Calculated properties

With HSE06, we obtain for a free-standing 2D crystal of RhSbSe4 an electron affinity (EA) of 5.0 eV. Calculations on a Ga dopant on a Zn site (9-fold site) in PtY2Zn5 (P2_1/m, No. 11) (site fraction 1/20) with HSE06 yield a DOS within ~0.4 eV of E_F of 0.408 states/eV per atom. With r2SCAN+D4, we obtain for the neutral Sr self-interstitial in Ag3Ga2Sr (P6/mmm, No. 191) (pure-element reservoirs, 36-atom supercell) a ΔE_f of 2.1 eV. With BEEF-vdW, we obtain for a neutral B vacancy (site 1 of 3) in Ta2NbMoB4 (Amm2) (24-atom cell) a DOS within ~0.4 eV of E_F of 0.282 states/eV per atom.